Simulation summary

When aqueous [Hf(C3H2O4)(OH)2(H2O)3] (distorted pentagonal bipyramidal, singlet, ligand bound by 2 carboxyl O; ligand, in any protonation state: malonate) is calculated with B3LYP-D4/C-PCM with no outer waters, the max. harmonic vib. freq. is 3838 cm-1.

We ran B3LYP-D4/C-PCM with no outer waters on aqueous-phase [Pb(CH2N5)(H2O)4]+ (roughly square pyramidal, singlet, ligand bound by 1 ring N; ligand, in any protonation state: 5-aminotetrazolate) and found that its max. harmonic vib. freq. is 3830 cm-1.

We ran B3LYP-D4/C-PCM with no outer waters on aqueous C5H10NO2S⁻ (singlet; ligand, in any protonation state: L-methioninate) and found that its max. harmonic vib. freq. is 3567 cm-1.

When [WO2Cl(OH)(H2O)2](aq) (distorted octahedral, singlet) is calculated with B3LYP-D4/C-PCM with no outer waters, the max. harmonic vib. freq. is 3815 cm-1.

We ran B3LYP-D4/C-PCM with no outer waters on [IrCl4(H2O)2](aq) (octahedral, doublet) and found that its max. harmonic vib. freq. is 3756 cm-1.

When aqueous [GeCl(H2O)2]⁺ (trigonal pyramidal, singlet) is calculated with B3LYP-D4/C-PCM with no outer waters, the max. harmonic vib. freq. is 3756 cm-1.

When the aqueous CH4N5⁺ ion (singlet, protonated at ring N ×2; ligand, in any protonation state: 5-aminotetrazolate) is calculated with B3LYP-D4/C-PCM with no outer waters, the max. harmonic vib. freq. is 3659 cm-1.

We ran B3LYP-D4/C-PCM with no outer waters on H2S2O3(aq) (singlet, protonated at S and sulfuryl O; ligand, in any protonation state: thiosulfate) and found that its max. harmonic vib. freq. is 3645 cm-1.

We ran B3LYP-D4/C-PCM with no outer waters on [RuF4(OH)(H2O)]- in aqueous media (octahedral, triplet) and found that its max. harmonic vib. freq. is 3796 cm-1.

We ran B3LYP-D4/C-PCM with no outer waters on aqueous C6H5O3⁻ (singlet; ligand, in any protonation state: maltolate) and found that its max. harmonic vib. freq. is 3235 cm-1.

When [NbOF2(OH)(H2O)2](aq) (distorted octahedral, singlet) is calculated with B3LYP-D4/C-PCM with no outer waters, the max. harmonic vib. freq. is 3834 cm-1.

We ran B3LYP-D4/C-PCM with no outer waters on the dication [Hg(NH3)6]²⁺ in water (octahedral, singlet) and found that its max. harmonic vib. freq. is 3586 cm-1.

When [As(OH)3](aq) (trigonal pyramidal, singlet) is calculated with B3LYP-D4/C-PCM with no outer waters, the max. harmonic vib. freq. is 3767 cm-1.

When aqueous [CaF(OH)(H2O)6] (distorted square antiprismatic, singlet) is calculated with B3LYP-D4/C-PCM with no outer waters, the max. harmonic vib. freq. is 3844 cm-1.

We ran B3LYP-D4/C-PCM with no outer waters on the dication [Ni(NH3)4(H2O)2]²⁺ in water (octahedral, triplet) and found that its max. harmonic vib. freq. is 3833 cm-1.

We ran B3LYP-D4/C-PCM with no outer waters on [Cu(C2H2O2S)(H2O)3](aq) (square pyramidal, doublet, ligand bound by 1 carboxyl O and 1 thiol S; ligand, in any protonation state: thioglycolate) and found that its max. harmonic vib. freq. is 3839 cm-1.